First-principles data

At the PBEsol level, Cr-doped Σ7 (321)[-111] symmetric tilt grain boundary in bcc Mo (one solute atom per 0.93 nm²) (remark: the same calculation in r2SCAN missed its lab check) shows a ΔE_seg for the most stable segregation site, bulk Mo substitutional reference (negative = attractive) of -0.57 eV.